Simulation summary

Y2O2S (Immm) by DFT-r2SCAN => calculated direct band gap 3.84 eV
Ga16Lu6Os6Si (Fm-3m), temperature: 1200 by PET-MAD, by classical dynamics => average coefficient of linear thermal expansion between 300 K and 1200 K from MD simulations using a universal machine-learning potential 13.1 ×10⁻⁶ K⁻¹
La11AgNb4O28 (P1) by DFT-HSE06 => atomic volume 14.8 Å³/atom
Ba2CsLi2Pt2 (I4/mmm) by r²SCAN+rVV10 (remark: the magnetic order is undecided) => total magnetic moment per atom 0.03 μB per atom
Zr32Au14C16PS (P21/m) by DFT-r2SCAN => atomic volume 16.8 Å³/atom
Hf2N4NaTa (R-3m) by DFT-r2SCAN => total magnetic moment per atom 0.00 μB per atom
Al5Fe3Ni2 (R-3m) by DFT-r2SCAN => density 5.87 g cm⁻³, decomposition energy ΔE_d (compound minus competing phases) 53 meV per atom, cohesive energy E_c 4.51 eV atom⁻¹, Fermi-level density of states 0.46 per eV per atom
KZr2N3 (R3m) by DFT-r2SCAN => atomic volume 14.2 Å³/atom